DFT results

Task: estimate the r2SCAN+U+rVV10 result for HgFeCl2 in C2/m.
Answer: valence band DOS mass 2.6 mₑ, effective valence band density of states (300 K) 1e+20 cm^-3 and VB1–VB2 splitting in the spin channel of the VBM 0.00 eV

Task: estimate the r2SCAN+rVV10 result for C14H13NO6Zn in P-1.
Answer: valence band DOS mass 6.0 mₑ, effective valence band density of states (300 K) 3.7e+20 cm^-3 and E(VB) − E(VB−1) 0.00 eV

Task: estimate the r2SCAN+rVV10 result for InF in Pbcm.
Answer: valence band DOS mass 0.51 mₑ, effective valence band density of states (300 K) 9.1e+18 cm^-3 and E(VB) − E(VB−1) 1.12 eV

Task: estimate the r2SCAN+rVV10 result for K(NH3)2Cl in C2/c.
Answer: valence band DOS mass 12 mₑ, effective valence band density of states (300 K) 1e+21 cm^-3 and E(VB) − E(VB−1) 0.00 eV

Q: What does r2SCAN+rVV10 give for ZrI2 in P-1?
A: The valence band DOS mass is 9.4 mₑ, the effective valence band density of states (300 K) is 7.3e+20 cm^-3 and the VB1–VB2 splitting in the spin channel of the VBM is 0.00 eV.

Q: What does r2SCAN+rVV10 give for BiTe2 in C2/m?
A: The valence band DOS mass is 0.41 mₑ, the effective valence band density of states (300 K) is 6.6e+18 cm^-3 and the E(VB) − E(VB−1) is 0.15 eV.

Q: What does r2SCAN+U+rVV10 give for MgTiI4 in P2/m?
A: The valence band DOS mass is 5.5 mₑ, the effective valence band density of states (300 K) is 3.2e+20 cm^-3 and the VB1–VB2 splitting in the spin channel of the VBM is 0.07 eV.

Q: What does r2SCAN+rVV10 give for Cs2PuAs2O6 in C2/m?
A: The valence band DOS mass is 5.1 mₑ, the effective valence band density of states (300 K) is 2.9e+20 cm^-3 and the VB1–VB2 splitting in the spin channel of the VBM is 0.00 eV.

Task: estimate the r2SCAN+rVV10 result for CuAuI2 in Pm.
Answer: valence band DOS mass 0.89 mₑ, effective valence band density of states (300 K) 2.1e+19 cm^-3 and E(VB) − E(VB−1) 0.86 eV

Q: What does r2SCAN+rVV10 give for Y(SH)2Cl in P21/m?
A: The valence band DOS mass is 1.9 mₑ, the effective valence band density of states (300 K) is 6.7e+19 cm^-3 and the E(VB) − E(VB−1) is 0.35 eV.

Task: estimate the r2SCAN+rVV10 result for C14H10Cl4Fe2N8 in P21/c.
Answer: valence band DOS mass 9.7 mₑ, effective valence band density of states (300 K) 7.6e+20 cm^-3 and VB1–VB2 splitting in the spin channel of the VBM 0.00 eV

Q: What does r2SCAN+rVV10 give for NaCSO3Cl3·H2O in P21/c?
A: The valence band DOS mass is 14 mₑ, the effective valence band density of states (300 K) is 1.3e+21 cm^-3 and the E(VB) − E(VB−1) is 0.00 eV.

Task: estimate the r2SCAN+rVV10 result for Zn2(BO3)(OH)·H2O in P1.
Answer: valence band DOS mass 4.6 mₑ, effective valence band density of states (300 K) 2.4e+20 cm^-3 and E(VB) − E(VB−1) 0.24 eV

Q: What does r2SCAN+rVV10 give for CaTeO3 in Pca2_1?
A: The valence band DOS mass is 2.7 mₑ, the effective valence band density of states (300 K) is 1.1e+20 cm^-3 and the E(VB) − E(VB−1) is 0.05 eV.

Task: estimate the r2SCAN+rVV10 result for NaLaI4 in P2/m.
Answer: valence band DOS mass 1.6 mₑ, effective valence band density of states (300 K) 5.2e+19 cm^-3 and E(VB) − E(VB−1) 0.10 eV

Task: estimate the r2SCAN+rVV10 result for Rb5PuO4 in P-1.
Answer: valence band DOS mass 9.8 mₑ, effective valence band density of states (300 K) 7.7e+20 cm^-3 and VB1–VB2 splitting in the spin channel of the VBM 0.00 eV

Q: What does r2SCAN+rVV10 give for Mg3[BPO4(OH)3]2·6H2O in P-1?
A: The valence band DOS mass is 12 mₑ, the effective valence band density of states (300 K) is 9.8e+20 cm^-3 and the E(VB) − E(VB−1) is 0.01 eV.

Task: estimate the r2SCAN+rVV10 result for Tl2BrF3 in C2/m.
Answer: valence band DOS mass 5.5 mₑ, effective valence band density of states (300 K) 3.2e+20 cm^-3 and E(VB) − E(VB−1) 0.25 eV

Task: estimate the r2SCAN+rVV10 result for AgPSe4 in C2/c.
Answer: valence band DOS mass 0.67 mₑ, effective valence band density of states (300 K) 1.4e+19 cm^-3 and E(VB) − E(VB−1) 0.78 eV

Q: What does r2SCAN+rVV10 give for MnS2 in Pmn21?
A: The valence band DOS mass is 1.0 mₑ, the effective valence band density of states (300 K) is 2.7e+19 cm^-3 and the VB1–VB2 splitting in the spin channel of the VBM is 0.00 eV.

Task: estimate the r2SCAN+rVV10 result for AgC4O2Br2 in P2_1/c.
Answer: valence band DOS mass 4.1 mₑ, effective valence band density of states (300 K) 2.1e+20 cm^-3 and E(VB) − E(VB−1) 0.00 eV

Task: estimate the r2SCAN+rVV10 result for ThI2Cl2 in C2/m.
Answer: valence band DOS mass 2.8 mₑ, effective valence band density of states (300 K) 1.2e+20 cm^-3 and E(VB) − E(VB−1) 0.05 eV

Task: estimate the r2SCAN+rVV10 result for Gd3BiO4I4 in Amm2.
Answer: valence band DOS mass 2.9 mₑ, effective valence band density of states (300 K) 1.3e+20 cm^-3 and VB1–VB2 splitting in the spin channel of the VBM 0.02 eV

Task: estimate the r2SCAN+rVV10 result for Ga2S3 in Cmc2_1.
Answer: valence band DOS mass 3.6 mₑ, effective valence band density of states (300 K) 1.7e+20 cm^-3 and E(VB) − E(VB−1) 0.03 eV

Task: estimate the r2SCAN+rVV10 result for BaZrBr6 in C2/m.
Answer: valence band DOS mass 3.1 mₑ, effective valence band density of states (300 K) 1.3e+20 cm^-3 and E(VB) − E(VB−1) 0.06 eV

Task: estimate the r2SCAN+rVV10 result for BiHgO2Br in P2_1/m.
Answer: valence band DOS mass 2.5 mₑ, effective valence band density of states (300 K) 1e+20 cm^-3 and E(VB) − E(VB−1) 0.36 eV

Q: What does r2SCAN+rVV10 give for ThTe3 in P21/m?
A: The valence band DOS mass is 1.9 mₑ, the effective valence band density of states (300 K) is 6.7e+19 cm^-3 and the E(VB) − E(VB−1) is 0.01 eV.

Task: estimate the r2SCAN+rVV10 result for C7H9CuMo3N5O10 in P2_1/m.
Answer: valence band DOS mass 6.3 mₑ, effective valence band density of states (300 K) 3.9e+20 cm^-3 and VB1–VB2 splitting in the spin channel of the VBM 0.04 eV

Task: estimate the r2SCAN+rVV10 result for LuSe2Br2 in P-1.
Answer: valence band DOS mass 7.0 mₑ, effective valence band density of states (300 K) 4.7e+20 cm^-3 and E(VB) − E(VB−1) 0.41 eV

Task: estimate the r2SCAN+rVV10 result for UO2(OH)2 in Cmce.
Answer: valence band DOS mass 2.4 mₑ, effective valence band density of states (300 K) 9.5e+19 cm^-3 and E(VB) − E(VB−1) 0.03 eV

Q: What does r2SCAN+rVV10 give for AlCrSe3 in P2_1/m?
A: The valence band DOS mass is 2.2 mₑ, the effective valence band density of states (300 K) is 8.5e+19 cm^-3 and the VB1–VB2 splitting in the spin channel of the VBM is 0.06 eV.

Task: estimate the r2SCAN+rVV10 result for BaAl2Cl8 in P2/c.
Answer: valence band DOS mass 4.8 mₑ, effective valence band density of states (300 K) 2.6e+20 cm^-3 and E(VB) − E(VB−1) 0.00 eV